DFT results

[HSE06] monoclinic HfO₂ (space group #14), calcium-vacancy pair (Ca_Hf–V_O), O site, CN = 3 (Hf), d_avg = 2.08 Å, M = 0 μB (q = +2), 1 μB (q = +1), metastable at q = +1 (remark: one charge is never the lowest (negative U); such values missed their lab check): reorganisation energy λ for q = +2, starting at the q = +1 equilibrium geometry = 1.19 eV, electron–phonon coupling strength (Huang–Rhys factor) in charge state +2, from the geometry of charge state +1 = 39, effective phonon energy ħΩ in charge state +2, along the +2/+1 configuration coordinate = 25 meV, reorganisation energy λ for q = +1, starting at the q = +2 equilibrium geometry = 1.13 eV, electron–phonon coupling strength (Huang–Rhys factor) in charge state +1, from the geometry of charge state +2 = 37, effective phonon energy ħΩ in charge state +1, along the +2/+1 configuration coordinate = 25 meV